corundum (Al$_{2}$O$_{3}$), Si–vacancy defect pair (Si$_{\mathrm{Al}}$–V$_{\mathrm{Al}}$), charge +1, spin 3/2, about C3 symmetry, nucleus: Si with 6 O at 1.77 to 1.87 Å, part of the defect, 3.8 Å from the atom with the most spin; r2SCAN on HSE06 geometries (remark: the ground state is unsure; the isotropic part lacks core polarization); isotropic ²⁹Si hyperfine coupling a: 1.38 MHz; axial ²⁹Si hyperfine coupling b (A∥ = a + 2b): -0.15 MHz
amorphous Ga-Zn oxide (Ga:Zn = 1:1), O atom (bonded to 3 Zn; 2.97 Å from the defect) at an O vacancy holding two H (charge +2; as one H on metal and a hydroxyl; the missing O was bonded to 2 Ga and 1 Zn; nearest metals Ga at 1.7 Å, Ga at 2.1 Å, Zn at 2.2 Å, Zn at 3.3 Å and Zn at 3.5 Å); r²SCAN (remark: not checked against measurements; a learned potential made the glass; without the cell's charged background, about 0.2 eV higher per unit of positive charge; with the core hole its sign may differ); initial-state O 1s binding-energy shift (relative to its element's mean in the defect-free film): -0.73 eV; initial-state O 1s binding-energy shift (relative to the same atom without the defect): -0.12 eV
Al(CH3CH(CH3)O)(CH3) adsorbed on Al-terminated γ-TiAl(110); r2SCAN+rVV10//rev-vdW-DF2 (remark: the same calculation in rev-vdW-DF2 missed its lab check; the slab's lower magnetic state isn't used); formation energy (against Al(s), CH4(g), H2O(g) and H2(g)): 0.29 eV
clean (111) surface of rhodium, surface Rh atom (bonded to H and 9 Rh; level with the adsorbate-free surface's top heavy atom; one of 2 alike) beside reacted EtSH (split into C2H5S (on Rh) and H (on Rh)), coverage 1.01 per nm²; r2SCAN on r2SCAN+rVV10 geometries (remark: other products may be lower); Bader charge of Rh (ground state): -0.01 e; Bader charge of Rh (with the core hole, counting its charge): -0.13 e
restructured clean m-HfO$_{2}$(001) after substituting 2 F for each of 11.4 O atoms per nm², 1.05 nm² cell; r2SCAN+rVV10 (remark: a rebuilt layer, which a real surface needn't reach); shift of the vacuum level from the unmodified surface (against the potential deep in the slab): -0.47 eV
wurtzite GaN (P63mc), interstitial Co, charge +2, spin 3/2, about C3v symmetry, nucleus: Ga with 4 N at 1.93 to 2.00 Å, 4.03 Å from the atom with the most spin, mean of 3 alike; PBEsol on HSE06 geometries; quadrupole coupling eQVzz/h of ⁶⁹Ga: 19.9 MHz; net spin on the atom (in its Voronoi cell): 0.018 electrons
bare β-Si3N4(0001), reaction SiH3(NiPr2) → SiH3* + NiPr2* (dissociative adsorption), 1.50 nm² cell; rev-vdW-DF2//r2SCAN+rVV10 (remark: not checked against measurements); reaction energy (from the separated reactants to the product, at the best site found): -3.31 eV
O vacancy with added H near the interface of La-doped HfO2/SiO2 on Si(001), 0.2 Å into the amorphous HfO2 from interface 2, the first interface of SiO2 with HfO2; HSE (remark: one site in one model; includes a wider rearrangement of the stack; not checked against measurements); binding energy (positive if bound) relative to a free H atom (charge +1 before and after): 3.54 eV
MgO, Pt-for-Mg substitution, charge +2; HSE; on-site force constant of Pt (in any direction): 46.7 eV/Å²
LaF$_{3}$(0001) surface, top La atom (originally bonded to 9 F) carrying 3 Br (the surface has 3 F fewer), 1.33 nm² cell; r2SCAN+rVV10; Bader charge of the La atom: 2.30 e; total Bader charge of the ligands: -2.11 e; outward displacement of the La atom: 0.01 Å; length of the La atom's shortest bond to the surface: 2.41 Å; number of the La atom's remaining bonds to the surface: 7
Ge(100)-(2×1), with one H on each dimer atom, etch step (*Ge)2(*GeH)GeH + HF(g) → (*Ge)2GeHF + *GeH2 (HF breaking the Ge-Ge dimer bond), 1.28 nm² cell; r2SCAN+rVV10 (remark: its k-points omit Γ, so the gap may be too wide); highest occupied level of the slab (before the step, relative to vacuum): -4.92 eV; lowest unoccupied level of the slab (before the step, relative to vacuum): -3.54 eV
aluminum-doped Hf$_{0.5}$Zr$_{0.5}$O$_{2}$ in the polar Pca2_1 phase, Al on 6.25% of cation sites with compensating V_O on 1.56% of O sites, (111) film at -2% biaxial strain, one quasi-random Hf15Zr15Al2O63 cell, uniform polarization reversal with oxygen crossing the cation planes, through Pbcm; r²SCAN (remark: the same calculation in r2SCAN+rVV10 missed its lab check; the polar phase is strongly distorted; real films switch at far lower fields); intrinsic coercive field from the path's steepest slope (forward): 18.3 MV/cm; intrinsic coercive field from the path's steepest slope (backward): 14.6 MV/cm
rutile TiO2, (110) film strained 50% of the way to the lattice of WO2, space group Imma; r2SCAN+rVV10 (remark: not checked against measurements); strain energy relative to the stress-free cell: 53.8 meV per formula unit; mean in-plane stress (positive if tensile): -2.6 GPa; strain imposed on the film's plane through the basal lattice constant (positive if tensile): 3.31 %; strain imposed on the film's plane through lattice constant c (positive if tensile): -3.03 %
In-Ga-Zn oxide (amorphous, 1:3:2 metal atomic ratio), O atom (bonded to 1 In and 2 Zn; to 1 In and 3 Zn without the defect; 3.45 Å from the defect) at an O vacancy holding one H (charge -1; as H on metal; the missing O was bonded to 2 Ga and 1 Zn; nearest metals Zn at 1.2 Å, Ga at 1.8 Å, Ga at 2.2 Å, Zn at 3.1 Å and Zn at 3.6 Å); HSE06 on r2SCAN geometries (remark: such values missed their lab check; a learned potential made the glass; metals trap two of the electrons, and in HSE06 such forms are almost never as stable as charge +1; includes a lasting rearrangement of the glass); quadrupole coupling C_Q of ¹⁷O: -6.01 MHz
N-covered Cu(110) at a coverage of 2.8 N atoms/nm², starting from the clean surface, 0.72 nm² cell; rev-vdW-DF2//r2SCAN+rVV10 (remark: r2SCAN+rVV10 missed its lab check on level shifts); work function: 4.82 eV; change in work function from the unmodified surface: 0.09 eV
a free-standing (011) film of 3 cation layers cut from antipolar orthorhombic (Pbca) Hf0.5Zr0.5O2, indexed on a 10.0 × 5.2 × 5.1 Å cell, Hf and Zr in alternate planes, bare; HSE06 on r2SCAN+rVV10 geometries (remark: not checked against measurements; the film left that phase as it relaxed, and what it became depends on the search); excess energy per surface area (mean of both faces, relative to the crystal): 1.327 J/m²; energy relative to the bulk monoclinic (P21/c) phase: 1063.1 meV per cation; magnitude of the difference between its faces' vacuum levels: 0.67 eV
a parallel bilayer of InSe in AbbA BccB stacking, under a vertical pressure of 0.5 GPa, sites lettered from the bottom, anions in capitals; HSE06 on r2SCAN+rVV10 geometries (remark: not checked against measurements); calculated band gap: 1.83 eV
gaseous Fe(CO)3, name: tricarbonyliron; CCSD(T)//ωB97X-D3(BJ) (remark: not checked against measurements; spin-contaminated; a ground state's spin is unsure); adiabatic electron affinity: 1.75 eV
In-Ga-Zn oxide (amorphous, 4:2:3 metal atomic ratio), Zn atom (bonded to 4 O; 2.83 Å from the defect) at an O vacancy holding one H (charge +1; as H on metal; the missing O was bonded to 3 In; nearest metals In at 2.0 Å, In at 2.5 Å, Zn at 2.8 Å, In at 2.9 Å and In at 3.3 Å); r²SCAN (remark: not checked against measurements; a learned potential made the glass; without the cell's charged background, about 0.2 eV higher per unit of positive charge; with the core hole its sign may differ); initial-state Zn 1s binding-energy shift (relative to its element's mean in the defect-free film): -0.01 eV; initial-state Zn 1s binding-energy shift (relative to the same atom without the defect): 0.10 eV
amorphous In-Ga-Zn oxide (In:Ga:Zn = 3:1:1), O atom (bonded to 4 In at 2.14 to 2.27 Å), defect-free, quenched sample 2; r²SCAN (remark: such values missed their lab check; a learned potential made the glass); quadrupole coupling C_Q of ¹⁷O: 2.94 MHz; field-gradient asymmetry η: 0.40
an extra Ni atom in amorphous Ni60Nb40, relaxed from the largest voids, mean over sites; r²SCAN (remark: a learned potential made the glass); Bader charge of Ni (at the easiest hop's saddle): -0.58 e; Bader volume of Ni (at the easiest hop's saddle): 12.8 Å³; magnetic moment of Ni (at the easiest hop's saddle): 0.0 μB; distance from Ni to its nearest atom (at the easiest hop's saddle): 2.29 Å
amorphous Ga-Zn oxide (Ga:Zn = 1:2), O atom (bonded to 1 Ga and 2 Zn; to 1 Ga and 3 Zn without the defect; 2.76 Å from the defect) at interstitial H (charge -1; as a hydroxyl; nearest metals Ga at 2.4 Å, Zn at 2.5 Å, Zn at 2.5 Å, Zn at 2.6 Å and Zn at 3.0 Å); HSE06 on r2SCAN geometries (remark: such values missed their lab check; a learned potential made the glass; it may ionize in a larger cell; metals trap two of the electrons, and in HSE06 such forms are almost never as stable as charge +1); quadrupole coupling C_Q of ¹⁷O: 3.88 MHz
the hcp Ru(0001) / 3.5 O atoms per nm² / hcp Ru(0001) junction, listed from the bottom up, close-packed rows parallel; RPBE (remark: the same calculation in r2SCAN missed its lab check; an idealized interface; the parted faces rebuild); work of separation (at the weakest cut): 3.44 J/m²
otherwise bare Ge(001)-2×1 with one Sn atom paired with the first atom in its dimer, reaction H* + H* → H2(g) (recombinative desorption) at neighbouring atoms of two dimers in one row (Ge-H and Ge-H), 2.56 nm² cell; HSE06-D3(BJ)//r2SCAN+rVV10 (remark: r2SCAN+rVV10 missed its lab check on barriers); activation barrier: 1.65 eV; reverse barrier (from the adsorbed products): 0.75 eV
reaction 2 Ni(acac)2(g) + 7 Al(CH3)3(g) + 4 H2(g) → Ni2Al3(s) + 4 AlH2(acac)(g) + 21 CH3(g), acac: acetylacetonate; optB88-vdW//rev-vdW-DF2 (remark: this method missed its lab check, putting depositions too far uphill); electronic reaction energy: 28.65 eV; reaction free energy with each gas at 1 bar (200 °C): 18.83 eV; reaction free energy with each gas at 1 bar (300 °C): 17.16 eV; reaction free energy with each gas at 1 bar (400 °C): 15.52 eV
two-atom system of uncharged N and Bi in free space, lowest electronic state found, head-on collision, by centre-of-mass energy; scalar-relativistic Hartree-Fock (remark: not checked against measurements; lacks spin-orbit coupling, which matters here); distance of closest approach (at 1 eV): 1.825 Å; distance of closest approach (at 3 eV): 1.657 Å; distance of closest approach (at 10 eV): 1.443 Å; distance of closest approach (at 30 eV): 1.224 Å; distance of closest approach (at 100 eV): 0.954 Å; distance of closest approach (at 300 eV): 0.714 Å
wurtzite GaN co-doped with Ca (4.17% of cation sites) and Zr (4.17% of cation sites), stress-free, one quasi-random Ga44Ca2Zr2N48 cell; HSE (remark: not checked against measurements); electromechanical coupling kt²: 2.9 %
CaLi$_{2}$ (Fd-3m, #227), r2SCAN structure; HSE06 + Boltzmann transport with a constant mean free path (remark: the same calculation in r2SCAN missed its lab check); ordinary weak-field Hall coefficient at 295 K (negative if electron-like): -1.40 ×10⁻¹⁰ m³/C
α-cristobalite SiO2(101) with 4.9 single silanols per nm², etch step (*O)3GeF + HF(g) + H2O(g) → (*O)2GeF2 + *OH + H2O(g) (HF breaking the Ge-O back bond, with H2O as the proton's relay; Ge in place of the reacting Si atom), 1.63 nm² cell; rev-vdW-DF2//r2SCAN+rVV10 (remark: r2SCAN+rVV10 missed its lab check on barriers; a barrierless path may exist; a higher saddle may lie on the way; a lower path may exist; the saddle covers only a later part of the step; the saddle covers only part of the step); reverse barrier (from the adsorbed products): 0.12 eV
gaseous WOCl, 10 Pa in 100 Pa of N2; unimolecular rate theory on ωB97M(2)//PBE0-D3(BJ) (remark: the same calculation in ωB97M-V missed its lab check on main-group rates; spin-orbit coupling is treated only roughly; a ground state's spin is unsure); log10 of an upper bound on the total one-step unimolecular decomposition rate in s⁻¹ (100 °C): -51.3; log10 of an upper bound on the total one-step unimolecular decomposition rate in s⁻¹ (200 °C): -38.4; log10 of an upper bound on the total one-step unimolecular decomposition rate in s⁻¹ (300 °C): -30.1; log10 of an upper bound on the total one-step unimolecular decomposition rate in s⁻¹ (400 °C): -24.2
amorphous In-Ga-Zn oxide (In:Ga:Zn = 1:3:6), O atom (bonded to 2 In and 2 Zn; 3.00 Å from the defect) at an O vacancy (charge 0; the missing O was bonded to 4 Zn; nearest metals Zn at 1.6 Å, Zn at 1.7 Å, Zn at 1.8 Å, Zn at 1.9 Å and Zn at 2.7 Å); r²SCAN (remark: such values missed their lab check; a learned potential made the glass); quadrupole coupling C_Q of ¹⁷O: 2.59 MHz; field-gradient asymmetry η: 0.60
anatase TiO2 with 1 La for Ti and 1 Ta for Ti in 8 formula units, lowest arrangement found, stress-free, space group P1, the ideal anatase cell's axes a ≤ b; DFT-LDA (remark: the same calculation in PBEsol on the r2SCAN+rVV10 structure missed its lab check); optical permittivity along a: 6.16; optical permittivity along b: 6.06; optical permittivity along c: 5.59